Crystal	System	Functional	Remark	Core-level Ir 4f7/2 binding-energy shift (relative to Ir bonded to 9 C in gaseous Ir(MeCp)(chd)) [eV]	Initial-state part of the Ir 4f7/2 shift (relative to Ir bonded to 9 C in gaseous Ir(MeCp)(chd)) [eV]	Final-state (screening) part of the Ir 4f7/2 shift (relative to Ir bonded to 9 C in gaseous Ir(MeCp)(chd)) [eV]
silanol-terminated SiO$_{2}$ (α-cristobalite, (101) face) with 4.9 single ≡Si–OH sites per nm²	Ir atom (in C6H8Ir; bonded to 4 C, and to O of the surface) of the adsorbed product of the step O-H* + Ir(MeCp)(chd) → O-Ir(chd)* + MeCpH (chd = 1,3-cyclohexadiene), surface coverage 0.61 nm⁻²	r2SCAN ΔSCF on r2SCAN+rVV10 geometries	not checked against measurements; the product may have lower forms; less sure for a transition metal in a compound	0.59	0.87	-0.28